{"formula": "paired Mg_Zn and V_O at the 180° DW on (21-30) in wz-ZnO", "case": "IDB*, kink density 1 per 2.5 cells, wall displacement via kink migration, defect charge state q = 0, located at (0.333, 0.667, 0) and (-0.333, 0.333, 0) in the non-polar reference (parent) cell, wall coverage one per 89 Å²", "xc": "LDA on r2SCAN+rVV10 geometries", "remark": "not checked against measurements", "highest overall climb for the wall to pass the defect (easier direction) [eV]": 0.714, "highest overall climb for the wall to pass the defect (harder direction) [eV]": 0.714, "barrier for the same area of wall without the defect [eV]": 0.524}